{"formula": "HfK2Cl4Br2", "sg": "I4/m", "xc": "r²SCAN+D3(BJ)-ATM", "ε(0)": 7}
{"formula": "ZnMgO2", "sg": "Cmmm", "case": "at a pressure of 4.5 GPa", "xc": "DSH", "remark": "doubtful: the k-points may have missed a band edge, or a crossing of bands", "computed VBM–CBM gap [eV]": 5.4, "experiment": "Mg0.5Zn0.5O (alloy): band gap 4.5 eV (film)"}
{"formula": "ZnLaCoAl2", "sg": "P4/mmm", "xc": "HSE06 hybrid DFT", "computed VBM–CBM gap [eV]": 0.0}
{"formula": "TiAl (titanium monoaluminide)", "sg": "Cm", "xc": "r2SCAN meta-GGA", "volumetric mass density [g/cc]": 3.844, "average distance from each atom to its closest neighbor [Å]": 2.719, "unit cell dimension a [Å]": 10.47, "cell length b [Å]": 3.135, "c [Å]": 6.183, "β (conventional cell) [degrees]": 107.2, "experiment": "TiAl (γ, tetragonal, P4/mmm): density 3.84 g/cm³"}